We ran r2SCAN+rVV10 on the reaction BH3(g) → BH2* + H* (dissociative adsorption) at the two atoms of one dimer (bare Si and bare Si) on clean Si(001)-2×1, calculated in a cell of four dimers (periodic surface cell, 1.18 nm²) and found that its B-Si bond length of the newly formed bond in the product is 1.95 Å and its H-Si bond length of the newly formed bond in the product is 1.50 Å.